Computed values

* Ta₃MoC₄ (space group Pm3̄m): LDA (remark: doubtful) energy of mixing from TaC and MoC in the Fm-3m structure -2.534 meV/atom